DFT results

Task: estimate the r²SCAN result for Zr3PtRhPdAlIn2 (space group Pm).
Answer: avg. distance from Rh to its 9 NNs 2.813 Å and avg. distance from Pt to its 9 NNs 2.855 Å